With r2SCAN, we obtain for a sheet of Sn3ZnO4 (Amm2) (3 layers) (remark: doubtful) an ionization energy of 4.00 eV.
Calculations on the (100) surface of SrAg2Te2 (I4/mmm) (8.4 Å film) with r2SCAN yield an ionization energy of 4.18 eV.
With HISS, we obtain for a 2D sheet of S2 Se4 Zr3 an ionization energy of 6.75 eV.
With PBEsol, we obtain for the Fe1 Ge1 O1 S1 (010) surface (P2_12_12_1, No. 19) (3.6 Å thick layer) an ionization energy of 4.59 eV.
Calculations on a sheet of MoTe2 (P-6m2) (2 layers) with HISS+SOC yield an ionization energy of 5.05 eV. In experiments on MoTe2 (P63/mmc), the ionisation energy is 4.9 eV ((0001) face, photoemission).
With r2SCAN+D4, we obtain for a 2D sheet of In1 Si1 Te3 (P-31m, No. 162) (3-layer-thick film) an ionization energy of 5.38 eV.
With HISS+SOC, we obtain for a (100) slab of sodium aluminum iodide NaAlI4 (I-4, No. 82) (7.1 Å thick layer) an ionization energy of 7.43 eV.
With HSE06, we obtain for a (010) slab of lithium calcium gallium nitride LiCaGaN2 (P2_1/c, No. 14) (10.3 Å thick layer) an ionization energy of 4.45 eV.
With SCAN+rVV10, we obtain for a (010) slab of sodium chromium fluoride Na2CrF4 (P2_1/c, No. 14) (18.7 Å thick layer) an ionization energy of 2.84 eV.
Calculations on a (11-20) slab of lithium strontium selenide Li2SrSe2 (P-3m1, No. 164) (6.4 Å thick layer) with PBEsol yield an ionization energy of 4.73 eV.
Calculations on a 2D sheet of I2 S2 Zr1 (C2/m, No. 12) (4-layer-thick film) with HSE06+D3 yield an ionization energy of 6.62 eV.
With PBEsol, we obtain for a (010) slab of cadmium mercury telluride Cd2HgTe3 (Pmn2_1, No. 31) (13.8 Å thick layer) an ionization energy of 5.17 eV.
With r2SCAN, we obtain for a (001) slab of Ba-Ca-Pb compound BaCaPb (P4/nmm, No. 129) (8.4 Å thick layer) an ionization energy of 2.13 eV.
Calculations on a (10-11) slab of Ca-Zn-Bi compound CaZn2Bi2 (P-3m1, No. 164) (3.5 Å thick layer) with r2SCAN yield an ionization energy of 4.19 eV.
With MS0, we obtain for a (001) slab of lead tin selenide Pb5Sn2Se7 (C2/m, No. 12) (9.5 Å thick layer) an ionization energy of 4.57 eV.
With HISS+SOC, we obtain for the K2 Na1 O4 Sb1 (100) surface (I-4, No. 82) (12.2 Å thick layer) an ionization energy of 7.89 eV.